{"formula": "Au4In3Sn3Sb2", "sg": "Cm", "case": "neutral Sn-on-In antisite (Sn_In) (site 3 of 3), 36-atom supercell, referenced to the pure elements", "xc": "HSE06", "remark": "doubtful: it includes the strain energy of another functional's geometry", "formation energy [eV]": 0.34}
{"formula": "Pt2NiCu5", "sg": "Pbam", "case": "neutral Cu-on-Pt antisite (Cu_Pt), 32-atom supercell, referenced to the pure elements", "xc": "r2SCAN", "formation energy [eV]": 0.56}
{"formula": "NiN2S2", "sg": "C2/m", "case": "neutral N monovacancy (V_N), 35-atom supercell, referenced to the pure elements", "xc": "rVV10", "formation energy [eV]": 2.60}
{"formula": "ordered In0.6Ga0.4P0.2As0.8", "sg": "Cm", "case": "neutral Ga-on-As antisite (Ga_As) (site 2 of 4), 30-atom supercell, referenced to the pure elements", "xc": "PBEsol", "remark": "doubtful", "formation energy [eV]": 1.76}
{"formula": "AuAg14Bi", "sg": "Amm2", "case": "neutral Ag monovacancy (V_Ag) (site 2 of 7), 32-atom supercell, referenced to the pure elements", "xc": "r2SCAN", "formation energy [eV]": 0.91}
{"formula": "Pt5AlSn", "sg": "P4/mmm", "case": "neutral Pt self-interstitial (Pt_i), 28-atom supercell, referenced to the pure elements", "xc": "r²SCAN+SOC", "remark": "doubtful: it includes the strain energy of another functional's geometry", "formation energy [eV]": 0.29}
{"formula": "UCu2P2O10", "sg": "C2/m", "case": "neutral O monovacancy (V_O) (site 1 of 4), 30-atom supercell, referenced to the pure elements", "xc": "SevenNet-0 (machine-learned potential)", "formation energy [eV]": 3.14}
{"formula": "Sn3Ge4S3Te4", "sg": "Cm", "case": "neutral Ge vacancy (site 1 of 4), 42-atom cell, from the pure elements", "xc": "rev-vdW-DF2", "remark": "doubtful: it includes the strain energy of another functional's geometry", "formation energy [eV]": 0.80}
{"formula": "ordered Hf0.5Zr0.5Pd2In", "sg": "P-6m2", "case": "neutral Zr monovacancy (V_Zr), 32-atom supercell, referenced to the pure elements", "xc": "PET-OMAD-S (machine-learned potential)", "formation energy [eV]": 3.24}
{"formula": "Sc8Ta", "sg": "I4/mmm", "case": "neutral Sc monovacancy (V_Sc) (next to 11 Sc and 1 Ta), 27-atom cell, Ta-rich growth conditions", "xc": "r2SCAN", "formation energy [eV]": 1.95}
{"formula": "Pd5SnSe", "sg": "P4/mmm", "case": "neutral Pd monovacancy (V_Pd) (12-fold site), 28-atom supercell, referenced to the pure elements", "xc": "r²SCAN+rVV10", "remark": "doubtful: it includes the strain energy of another functional's geometry", "formation energy [eV]": 1.13}
{"formula": "Ga6AlSb7", "sg": "Cm", "case": "neutral Sb-on-Ga antisite (Sb_Ga) (site 4 of 6), 42-atom supercell, referenced to the pure elements", "xc": "r2SCAN", "formation energy [eV]": 2.12}
{"formula": "Cd2Zn4S3Se3", "sg": "Pmm2", "case": "neutral Se vacancy (site 2 of 3), 24-atom cell, from the pure elements", "xc": "r²SCAN+SOC", "remark": "doubtful: it includes the strain energy of another functional's geometry", "formation energy [eV]": 3.76}
{"formula": "W6PtNi", "sg": "P4/mmm", "case": "neutral Pt-on-W antisite (next to 4 Ni and 8 W), 32-atom cell, from the pure elements", "xc": "SevenNet-l3i5 (machine-learned potential)", "formation energy [eV]": -0.35}
{"formula": "MgAl2Se4", "sg": "I-4", "case": "neutral Al-on-Mg antisite (Al_Mg), 56-atom supercell, referenced to the pure elements", "xc": "r2SCAN", "remark": "doubtful", "formation energy [eV]": 2.82}
{"formula": "BaSr4Ca4", "sg": "I4/mmm", "case": "neutral Ba-on-Ca antisite (Ba_Ca), 27-atom supercell, referenced to the pure elements", "xc": "r2SCAN", "formation energy [eV]": 0.12}